{"compound": "Al2As2Cs2O9", "space_group": "P-1", "method": "DFT (r2SCAN)", "ε_elec from r2SCAN": 2.53}
{"compound": "NaLiZnO2", "space_group": "P3m1", "method": "DFT (r2SCAN)", "ΔH_f [eV/atom]": -1.72}
{"compound": "BaZnBr4", "space_group": "P-421c", "method": "PBEsol, at 300 K with vibrations", "vibrationally corrected PBEsol equilibrium volume at 300 K [Å³ per atom]": 33.71}
{"compound": "Li4Mo5O10", "space_group": "C2/m", "method": "r²SCAN+U", "maximum local moment m_max [μ_B]": 1.70, "μ_0M_s [T]": 0.00}
{"compound": "KNa2P", "space_group": "Fm-3m", "method": "hybrid DFT (HSE06)", "calculated smallest direct gap [eV]": 1.77}
{"compound": "rubidium niobate", "space_group": "Imma", "method": "DFT (r2SCAN)", "theoretical density [g cm⁻³]": 2.24, "energy relative to the most stable decomposition products [meV atom⁻¹]": 109, "cohesive energy [eV/atom]": 5.76}
{"compound": "CeSi2Tc", "space_group": "Cmcm", "method": "DFT-PBE", "calculated energy band gap [eV]": 0.00}
{"compound": "sodium iron double molybdate", "space_group": "C2/m", "method": "r²SCAN+U", "theoretical density [g cm⁻³]": 3.80, "energy relative to the most stable decomposition products [meV atom⁻¹]": 3}
{"compound": "cadmium metaphosphate", "space_group": "Pbca", "method": "r²SCAN+rVV10", "bulk elastic modulus [GPa]": 66}
{"compound": "AlIrNb", "space_group": "Cmcm", "method": "DFT (r2SCAN)", "magnetic moment [Bohr magnetons per atom]": 0.00}
{"compound": "Si3Te12Y5", "space_group": "P2/m", "method": "r²SCAN+rVV10", "magnetic moment [Bohr magnetons per atom]": 0.00}
{"compound": "FeLu6Tl2", "space_group": "P-62m", "method": "DFT (r2SCAN)", "average volume per atom [Å³ per atom]": 25.5}
{"compound": "cobalt orthosilicate", "space_group": "Fd-3m", "experiment": "Co2SiO4 (Pnma): ordered moment = 3.35 μB (single crystal, for Co, 2.5 K, Co2 (4c) site, neutron diffraction)", "method": "r²SCAN+U", "maximum local moment m_max [μ_B]": 2.62, "μ_0M_s [T]": 1.03}
{"compound": "KN3ORe2", "space_group": "Pm", "system": "no spin", "method": "r²SCAN+rVV10", "bulk elastic modulus [GPa]": 135}
{"compound": "BiCr2O8Y", "space_group": "F222", "method": "r²SCAN+U", "calculated smallest direct gap [eV]": 0.30}
{"compound": "OsPtW", "space_group": "P2_1/m", "method": "DFT (r2SCAN)", "average volume per atom [Å³ per atom]": 14.9}
{"compound": "F4FeZn", "space_group": "Cmmm", "method": "r²SCAN+U", "theoretical density [g cm⁻³]": 4.60, "energy relative to the most stable decomposition products [meV atom⁻¹]": 7}
{"compound": "LuO8S2Tl", "space_group": "P-3m1", "method": "DFT (r2SCAN)", "magnetic moment [Bohr magnetons per atom]": 0.00}
{"compound": "SSe3SnTl4", "space_group": "Cc", "method": "r²SCAN+rVV10", "average volume per atom [Å³ per atom]": 29.9}
{"compound": "K2LiSb2Sc", "space_group": "P-4m2", "method": "DFT (r2SCAN)", "ΔH_f [eV/atom]": -0.87}
{"compound": "lutetium bromide", "space_group": "R-3", "experiment": "density = 5.17 g/cm³ (given as specific gravity)", "method": "HSE06+D3", "calculated smallest direct gap [eV]": 5.39, "theoretical density [g cm⁻³]": 5.42, "energy relative to the most stable decomposition products [meV atom⁻¹]": -378}
{"compound": "super-tetragonal bismuth ferrite", "experiment": "BiFeO3 (R3c): saturation magnetisation = 0.0013 T (298 K, approximate, epitaxial film of an antiferromagnet); BiFeO3 (perovskite, R3c): ordered moment = 3.7 μB (for Fe, neutron diffraction)", "method": "DFT (r2SCAN)", "maximum local moment m_max [μ_B]": 3.60, "μ_0M_s [T]": 0.00, "magnetic energy difference ΔE = E_other − E_FM (lowest-energy other order) [meV per magnetic atom]": -190}
{"compound": "OS2SnTh", "space_group": "Cmcm", "method": "r²SCAN+rVV10", "average volume per atom [Å³ per atom]": 20.1}
{"compound": "iron(III) fluoride", "space_group": "C222_1", "experiment": "FeF3 (D0_12, R-3c): formation enthalpy = -1041.8 kJ/mol (298 K)", "method": "r²SCAN+U", "ΔH_f [eV/atom]": -2.46}
{"compound": "AlLuMg2Te5", "space_group": "R-3m", "method": "r²SCAN+rVV10", "average volume per atom [Å³ per atom]": 29.8}
{"compound": "Cl5H4N", "space_group": "Imm2", "method": "r²SCAN+D4", "ΔH_f [eV/atom]": -0.46}
{"compound": "AlFLiO4P", "space_group": "P-1", "method": "DFT (r2SCAN)", "ΔH_f [eV/atom]": -2.97}
{"compound": "1T-TaSe2", "space_group": "P-3m1", "method": "DFT-PBE", "magnetic moment [Bohr magnetons per atom]": 0.00}
{"compound": "GaNbO6Ra2", "space_group": "Fm-3m", "method": "DFT (r2SCAN)", "theoretical density [g cm⁻³]": 8.63, "energy relative to the most stable decomposition products [meV atom⁻¹]": 39, "cohesive energy [eV/atom]": 5.74}
{"compound": "BaO6SrTc2", "space_group": "Fm-3m", "method": "hybrid DFT (HSE06)", "ΔH_f [eV/atom]": -2.26}
{"compound": "Co2S12Se3", "space_group": "R3", "method": "DFT-PBE", "magnetic moment [Bohr magnetons per atom]": 0.00}
{"compound": "Br2Cl4Cs2Mn", "space_group": "I4/mmm", "method": "r²SCAN+U+rVV10", "ΔH_f [eV/atom]": -1.59}